First-principles data

H14 O5 Sn6 (C2, #5), at 3 GPa
functional: HLE16
conduction-band effective mass: 0.92 m_0

Ag1 Bi2 Cl1 S3 (P2_1/m, #11), -1% biaxial strain in the (001) plane
functional: GGA-PBEsol
first-shell Bi bond distance (max.): 3.208 Å
out-of-plane strain ε⊥ for the (001) orientation: 1.158 %

Cd1 S1 Se1 Zn1 (P2/m, #10)
functional: SOGGA11
formation energy from the elements: -0.47 eV per atom

Ag2 Cl6 Li1 P1 (R3, #146), -2% biaxial strain in the (0001) plane
functional: PBEsol+D3
calculated Eg^dir: 2.897 eV